A B-for-Mg substitution in B1 MgO (charge 0, spin 1/2, about C3v symmetry, nucleus: Mg with 6 O at 2.03 to 2.12 Å and 1 B at 2.53 Å, 2.53 Å from the atom with the most spin, mean of 3 alike) was studied in DD-PBE0 on HSE06 geometries, where its ²⁵Mg nuclear quadrupole coupling constant equals -1.65 MHz and its net spin within the atom's Voronoi cell equals 0.005 electrons.